{"formula": "Nb2CP", "sg": "P63/mmc", "case": "r2SCAN structure", "xc": "hybrid DFT (HSE06)", "ρλ along the a axis at constant λ [×10⁻¹⁶ Ω m²]": 13.2, "ρ₀λ product along c (constant mean free path approximation) [×10⁻¹⁶ Ω m²]": 11.5, "ρ0λ from the directionally averaged conductivity in the constant-mean-free-path approximation [×10⁻¹⁶ Ω m²]": 12.6}
{"formula": "hexagonal nickel nitride", "case": "at the r2SCAN equilibrium geometry", "xc": "DFT-PBEsol", "ρλ along the a axis at constant λ [×10⁻¹⁶ Ω m²]": 19.7, "ρ₀λ product along c (constant mean free path approximation) [×10⁻¹⁶ Ω m²]": 9.51, "ρ0λ from the directionally averaged conductivity in the constant-mean-free-path approximation [×10⁻¹⁶ Ω m²]": 14.5}
{"formula": "yttrium tetraboride", "sg": "P4/mbm, No. 127", "case": "at the r2SCAN equilibrium geometry", "xc": "DFT (r2SCAN)", "ρλ along the a axis at constant λ [×10⁻¹⁶ Ω m²]": 41.5, "ρ₀λ product along c (constant mean free path approximation) [×10⁻¹⁶ Ω m²]": 19.9, "ρ0λ from the directionally averaged conductivity in the constant-mean-free-path approximation [×10⁻¹⁶ Ω m²]": 30.5}
{"formula": "Li3Ga2", "sg": "R-3m, No. 166", "case": "at the r2SCAN equilibrium geometry", "xc": "LAK", "ρλ along the a axis at constant λ [×10⁻¹⁶ Ω m²]": 14.4, "ρ₀λ product along c (constant mean free path approximation) [×10⁻¹⁶ Ω m²]": 17.9, "ρ0λ from the directionally averaged conductivity in the constant-mean-free-path approximation [×10⁻¹⁶ Ω m²]": 15.4}
{"formula": "TiRe", "sg": "Pm-3m, No. 221", "case": "at the r2SCAN equilibrium geometry", "xc": "DFT (r2SCAN)", "ρ₀ × λ, isotropic constant electron mean free path [×10⁻¹⁶ Ω m²]": 6.27}
{"formula": "α-molybdenum disilicide", "case": "at the r2SCAN equilibrium geometry", "xc": "DFT (r2SCAN)", "ρλ along the a axis at constant λ [×10⁻¹⁶ Ω m²]": 64.6, "ρ₀λ product along c (constant mean free path approximation) [×10⁻¹⁶ Ω m²]": 50.0, "ρ0λ from the directionally averaged conductivity in the constant-mean-free-path approximation [×10⁻¹⁶ Ω m²]": 58.9}
{"formula": "rammelsbergite (nickel diarsenide)", "sg": "Pnnm, No. 58", "case": "relaxed using the r2SCAN functional, c the shortest axis and b the longest", "xc": "hybrid DFT (HSE06)", "ρλ along the a axis at constant λ [×10⁻¹⁶ Ω m²]": 19.8, "b-axis ρ₀λ figure of merit in the constant-mean-free-path approximation [×10⁻¹⁶ Ω m²]": 19.1, "ρ₀λ product along c (constant mean free path approximation) [×10⁻¹⁶ Ω m²]": 15.5, "ρ0λ from the directionally averaged conductivity in the constant-mean-free-path approximation [×10⁻¹⁶ Ω m²]": 17.9}
{"formula": "cubic Laves phase HfW2", "case": "at the r2SCAN equilibrium geometry", "xc": "LAK", "ρ₀ × λ, isotropic constant electron mean free path [×10⁻¹⁶ Ω m²]": 17.5}
{"formula": "Ti2Ga3", "sg": "P4/m", "case": "r2SCAN structure", "xc": "DFT-PBEsol", "ρλ along the a axis at constant λ [×10⁻¹⁶ Ω m²]": 14.2, "ρ₀λ product along c (constant mean free path approximation) [×10⁻¹⁶ Ω m²]": 19.2, "ρ0λ from the directionally averaged conductivity in the constant-mean-free-path approximation [×10⁻¹⁶ Ω m²]": 15.6}
{"formula": "Li7Pb2", "sg": "P-3m1, No. 164", "case": "at the r2SCAN equilibrium geometry", "xc": "DFT (r2SCAN)", "ρλ along the a axis at constant λ [×10⁻¹⁶ Ω m²]": 20.2, "ρ₀λ product along c (constant mean free path approximation) [×10⁻¹⁶ Ω m²]": 41.0, "ρ0λ from the directionally averaged conductivity in the constant-mean-free-path approximation [×10⁻¹⁶ Ω m²]": 24.3}
{"formula": "monoclinic cobalt diantimonide", "sg": "P21/c, No. 14", "case": "r2SCAN-optimized geometry with lattice parameters b < a < c", "xc": "r2SCAN + spin-orbit coupling", "remark": "its Fermi surface is small, so slight doping could change this greatly", "ρ0λ from the directionally averaged conductivity in the constant-mean-free-path approximation [×10⁻¹⁶ Ω m²]": 162}
{"formula": "CaPtSi", "sg": "Pnma, No. 62", "case": "r2SCAN-optimized geometry with lattice parameters b < a < c", "xc": "r2SCAN + spin-orbit coupling", "ρλ along the a axis at constant λ [×10⁻¹⁶ Ω m²]": 23.8, "b-axis ρ₀λ figure of merit in the constant-mean-free-path approximation [×10⁻¹⁶ Ω m²]": 12.0, "ρ₀λ product along c (constant mean free path approximation) [×10⁻¹⁶ Ω m²]": 22.1, "ρ0λ from the directionally averaged conductivity in the constant-mean-free-path approximation [×10⁻¹⁶ Ω m²]": 17.6}
{"formula": "D022 niobium trialuminide", "case": "TiAl3 prototype, Pearson symbol tI8", "xc": "LAK", "remark": "not checked against measurements", "ρλ along the a axis at constant λ [×10⁻¹⁶ Ω m²]": 94.7, "ρ₀λ product along c (constant mean free path approximation) [×10⁻¹⁶ Ω m²]": 60.3, "(ρ₀λ)_avg, average over transport directions, constant mean free path [×10⁻¹⁶ Ω m²]": 79.6}
{"formula": "NbAu2", "sg": "P6/mmm, No. 191", "xc": "DFT (r2SCAN)", "remark": "not checked against measurements; the lattice has imaginary phonons at 295 K in one or more functionals", "ρλ along the a axis at constant λ [×10⁻¹⁶ Ω m²]": 30.4, "ρ₀λ product along c (constant mean free path approximation) [×10⁻¹⁶ Ω m²]": 9.38, "(ρ₀λ)_avg, average over transport directions, constant mean free path [×10⁻¹⁶ Ω m²]": 17.4}
{"formula": "Y3AlC", "sg": "Pm-3m", "case": "r2SCAN structure", "xc": "hybrid DFT (HSE06)", "remark": "its Fermi surface is small, so slight doping could change this greatly", "ρ₀ × λ, isotropic constant electron mean free path [×10⁻¹⁶ Ω m²]": 211}
{"formula": "Ag5Pb2O6", "sg": "P-31m, No. 162", "case": "at the r2SCAN equilibrium geometry", "xc": "r2SCAN + spin-orbit coupling", "ρλ along the a axis at constant λ [×10⁻¹⁶ Ω m²]": 42.0, "ρ₀λ product along c (constant mean free path approximation) [×10⁻¹⁶ Ω m²]": 79.0, "ρ0λ from the directionally averaged conductivity in the constant-mean-free-path approximation [×10⁻¹⁶ Ω m²]": 49.8}
{"formula": "Mo2CoB2", "sg": "Immm, No. 71", "xc": "LAK", "remark": "not checked against measurements", "ρλ along the a axis at constant λ [×10⁻¹⁶ Ω m²]": 10.1, "b-axis ρ₀λ figure of merit in the constant-mean-free-path approximation [×10⁻¹⁶ Ω m²]": 8.28, "ρ₀λ product along c (constant mean free path approximation) [×10⁻¹⁶ Ω m²]": 13.8, "(ρ₀λ)_avg, average over transport directions, constant mean free path [×10⁻¹⁶ Ω m²]": 10.3}
{"formula": "BaZn2Si2", "sg": "I4/mmm", "case": "r2SCAN structure", "xc": "r2SCAN + spin-orbit coupling", "ρλ along the a axis at constant λ [×10⁻¹⁶ Ω m²]": 25.5, "ρ₀λ product along c (constant mean free path approximation) [×10⁻¹⁶ Ω m²]": 38.9, "ρ0λ from the directionally averaged conductivity in the constant-mean-free-path approximation [×10⁻¹⁶ Ω m²]": 28.8}
{"formula": "LuNiAl", "sg": "P-62m, No. 189", "case": "at the r2SCAN equilibrium geometry", "xc": "DFT (r2SCAN)", "ρλ along the a axis at constant λ [×10⁻¹⁶ Ω m²]": 17.4, "ρ₀λ product along c (constant mean free path approximation) [×10⁻¹⁶ Ω m²]": 7.23, "ρ0λ from the directionally averaged conductivity in the constant-mean-free-path approximation [×10⁻¹⁶ Ω m²]": 11.8}
{"formula": "Li2BaMg2Ge2", "sg": "R-3m", "case": "r2SCAN structure", "xc": "LAK", "remark": "its Fermi surface is small, so slight doping could change this greatly", "ρλ along the a axis at constant λ [×10⁻¹⁶ Ω m²]": 545, "ρ₀λ product along c (constant mean free path approximation) [×10⁻¹⁶ Ω m²]": 622, "ρ0λ from the directionally averaged conductivity in the constant-mean-free-path approximation [×10⁻¹⁶ Ω m²]": 568}
{"formula": "LaMg2Cu9", "sg": "P63/mmc, No. 194", "case": "at the r2SCAN equilibrium geometry", "xc": "r2SCAN + spin-orbit coupling", "ρλ along the a axis at constant λ [×10⁻¹⁶ Ω m²]": 22.0, "ρ₀λ product along c (constant mean free path approximation) [×10⁻¹⁶ Ω m²]": 11.7, "ρ0λ from the directionally averaged conductivity in the constant-mean-free-path approximation [×10⁻¹⁶ Ω m²]": 17.0}
{"formula": "Pd5TlAs", "sg": "P4/mmm, No. 123", "case": "at the r2SCAN equilibrium geometry", "xc": "DFT (r2SCAN)", "ρλ along the a axis at constant λ [×10⁻¹⁶ Ω m²]": 39.3, "ρ₀λ product along c (constant mean free path approximation) [×10⁻¹⁶ Ω m²]": 26.5, "ρ0λ from the directionally averaged conductivity in the constant-mean-free-path approximation [×10⁻¹⁶ Ω m²]": 33.9}
{"formula": "Cu2As", "sg": "P4/nmm, No. 129", "case": "at the r2SCAN equilibrium geometry", "xc": "DFT (r2SCAN)", "ρλ along the a axis at constant λ [×10⁻¹⁶ Ω m²]": 9.37, "ρ₀λ product along c (constant mean free path approximation) [×10⁻¹⁶ Ω m²]": 13.2, "ρ0λ from the directionally averaged conductivity in the constant-mean-free-path approximation [×10⁻¹⁶ Ω m²]": 10.4}
{"formula": "MgNi6Si6", "sg": "P6/mmm, No. 191", "case": "at the r2SCAN equilibrium geometry", "xc": "DFT-PBEsol", "ρλ along the a axis at constant λ [×10⁻¹⁶ Ω m²]": 22.6, "ρ₀λ product along c (constant mean free path approximation) [×10⁻¹⁶ Ω m²]": 8.25, "ρ0λ from the directionally averaged conductivity in the constant-mean-free-path approximation [×10⁻¹⁶ Ω m²]": 14.3}